Simulation summary

At the r²SCAN+D3(BJ) level, VSn2TaTe7Se (Pm) shows an electronic density of states near the Fermi level (within about 0.4 eV) of 0.462 states/eV per atom and a VSn2TaSe8–VSn2TaTe8 mixing energy (P2/m endmembers as reference) of 29.46 meV atom⁻¹.